Simulation summary

According to r²SCAN+rVV10, ZrCl4/α-cristobalite SiO2(101) with 4.9 Cl nm⁻² (coverage 0.61 per nm², intact) has a minimum Zr-Cl distance between adsorbate Zr and surface Cl of 3.08 Å and a largest change in Zr-Cl bond length on adsorption of 0.024 Å.

At the r²SCAN+rVV10 level, ZrCl4 adsorbed on GaN(0001) with 3/4 ML Cl (three Cl per four top Ga atoms) (coverage 0.95 per nm², intact) (remark: the slab has an unscreened polarization field; a bond of the surface opens) shows a minimum Zr-Cl distance between adsorbate Zr and surface Cl of 2.67 Å, a minimum Cl-Ga distance between adsorbate Cl and surface Ga of 2.22 Å and a largest change in Zr-Cl bond length on adsorption of 0.346 Å.